Computed values

(11-20) rhombohedral SiGe surface (space group R-3m), 9.9 Å film, hydrogen-capped | DFT (LDA) (remark: doubtful: it includes the strain energy of another functional's geometry) | surface energy relative to the bulk and H2 molecules 0.115 J/m²
(1 1 0) β-SiC surface, 4.6 Å film, hydrogen-capped | DFT-PBEsol | surface energy relative to the bulk and H2 molecules -0.060 J/m²
(10-10) R8 Ge surface, 6.5 Å film, hydrogen-capped | DFT-PBE | surface energy relative to the bulk and H2 molecules 0.340 J/m²